First-principles data

Formula & Space group & Case & Functional & Remark & Result \\
\hline
MnVCl6 & P1 & - & r2SCAN with spin–orbit coupling & - & orbital moments (spins along [1 −0.76 −0.68], Mn) -0.005 μB; orbital moments (spins along [1 −0.76 −0.68], V) -0.013 μB; orbital moments (spins along [0.59 −0.64 1], Mn) 0.005 μB; orbital moments (spins along [0.59 −0.64 1], V) -0.035 μB \\
Bi(0001) on Al-ended V2AlC(0001) (211 MAX structure) & - & - & r2SCAN+rVV10 & - & work of adhesion (at most twice the metal's surface energy) 0.51 J/m² \\
BaSrAuN & Cmcm & 197Au Mössbauer spectroscopy & r2SCAN+rVV10 & - & quadrupole splitting (Au) -0.86 mm/s; field gradient Vzz (Au) -7.61 ×10²¹ V/m²; field gradient's asymmetry (Au) 0.64 \\
Sr₅Ag & C2/m & - & r²SCAN & - & states at the Fermi level 0.77 per eV per atom \\
MgTi₂Co₂Ir₂Al & P4̄m2 & - & r²SCAN & - & field gradient Vzz (Ir) 4.65 ×10²¹ V/m²; field gradient's asymmetry (Ir) 0.76 \\
La2YInO6 & P21/c & - & r²SCAN & - & hole polaron mass 3.6 m_e \\
LaAuBi & R3̄m & - & r2SCAN+rVV10 & - & quadrupole coupling size (Au) 28.4 MHz; highest NQR line (Au) 14.2 MHz \\
BaIr₂Ga₃ & Cmcm & - & r²SCAN & - & field gradient Vzz (Ir) -22.6 ×10²¹ V/m²; field gradient's asymmetry (Ir) 0.12 \\
V4Ir2CN & P-3m1 & 193Ir Mössbauer spectrum & r²SCAN & - & quadrupole splitting (Ir) -2.31 mm/s; field gradient Vzz (Ir) -15.0 ×10²¹ V/m²; field gradient's asymmetry (Ir) 0.00 \\
BiSbTe₃ & P2/m & - & HSE06 with spin–orbit coupling & - & undoped Seebeck coefficient (900 K) 28 μV/K \\
NbP(001) [I4₁md]/Ga₂Te₅(101) [I4/m] Schottky contact & - & - & r2SCAN+rVV10 with HSE06 band edges & this method failed a lab check: a barrier's change between two metals on one substrate & hole barrier 0.35 eV \\
YTiIr2Ga & I-4m2 & - & r²SCAN & - & field gradient Vzz (Ir) -35.0 ×10²¹ V/m²; field gradient's asymmetry (Ir) 0.50; quadrupole coupling size (Ir) 691 MHz; highest NQR line (Ir) 360 MHz \\
Hg₂IrF₈ & C2/m & - & r²SCAN & - & quadrupole coupling size (Ir) 821 MHz; highest NQR line (Ir) 426 MHz \\
RbNbO₃ & P4mm & fluorine replacing oxygen, growth environment most conducive to this defect, lattice site 2c (0.5, 0, 0.6) & r2SCAN with HSE06 band edges & further charges may be stable & formation energy with Fermi level at valence band top (charge +1) -1.95 eV; formation energy with Fermi level at valence band top (charge 0) 1.10 eV \\
TlSbO₂ & C2/c & - & r2SCAN+rVV10 & - & rms displacement at 298 K (O, a) 0.114 Å; rms displacement at 298 K (O, b) 0.168 Å; rms displacement at 298 K (O, c) 0.098 Å \\
FeCo₅Pt₆ & Immm & - & r²SCAN & - & field gradient Vzz (Fe) -1.22 ×10²¹ V/m² \\
SrAg₂GeSe₂S₂ & C2 & - & r²SCAN & - & rms displacement at 298 K (Ge, a) 0.103 Å; rms displacement at 298 K (Ge, b) 0.097 Å; rms displacement at 298 K (Ge, c) 0.108 Å; rms displacement at 298 K (Se, a) 0.131 Å; rms displacement at 298 K (Se, b) 0.114 Å; rms displacement at 298 K (Se, c) 0.118 Å \\
Al₂Se₃ & Cc & selenium-site vacancy, on the 4a site, fractional coordinates 0.14, 0.42, 0.36 & r2SCAN+rVV10 with HSE06 band edges & - & transition level below conduction band (0/-2) 0.21 eV \\
K₂SrOsO₆ & I4/m & - & r²SCAN & - & field gradient Vzz (Os) 1.19 ×10²¹ V/m²; field gradient's asymmetry (Os) 0.00; quadrupole coupling size (Os) 24.8 MHz; highest NQR line (Os) 12.4 MHz \\
Na2SrMg(PO4)2 & C2/c & at 300 K & r²SCAN & - & heat capacity weighted anharmonic linewidth percent of frequency 3.4 \\
SeS & P2₁2₁2₁ & - & r2SCAN+rVV10 and r2SCAN & - & hole polaron mass 1.5 m_e \\
FeCo₃P₄ & Pm & - & r²SCAN & - & elastic constant (C46) -1.0 GPa \\
LaAlO₃(112̄0) [R3̄c] covered by Bi₄Ge₃O₁₂(110) [I4̄3d] & - & - & r2SCAN+rVV10 with HSE06 band edges & this method missed its lab check & conduction offset (film less substrate) -1.73 eV \\
CrFe₄Rh₅ & P4/mmm & - & r2SCAN with spin–orbit coupling & - & orbital moments (spins along c, Cr) 0.000 μB; orbital moments (spins along [110], Cr) 0.011 μB \\